Calculated properties

- S at the Σ9 symmetric tilt grain boundary with [1-10] tilt axis and (114) habit plane in fcc Ir, areal solute density 1/1.25 nm⁻²: r²SCAN (remark: not checked against measurements; the parted cell's thin grains changed as it relaxed) surface binding energy of the solute relative to a substitutional site in bulk Ir, negative for binding, for the site inherited from the cleaved boundary -5.01 eV